We ran TASK on r2SCAN+rVV10 geometries on a shorted capacitor of wurtzite Al0.67Sc0.33N (0001) between Zr(0001) electrodes (8 cation planes thick, ordered alloy with zigzag chains of the rarer cation, hcp Zr strained to fit the film, single domain) (remark: not checked against measurements; an interface reacted) and found that its out-of-plane E-field in the film (negative if depolarizing) is 0.1 MV/cm.

We ran TASK on r2SCAN+rVV10 geometries on an orthorhombic (Pca2_1) Hf0.5Zr0.5O2(001) ferroelectric capacitor with Mo(110) electrodes at zero bias (bcc molybdenum constrained to the film's in-plane cell, ordered alloy 8 cationic layers thick, one domain, sharp interfaces, 1/2 surplus oxygen per outer-layer cation on the top-electrode side, polarization defined against cubic fluorite and pointing away from that side) (remark: not checked against measurements) and found that its out-of-plane E-field in the film (negative if depolarizing) is -0.2 MV/cm.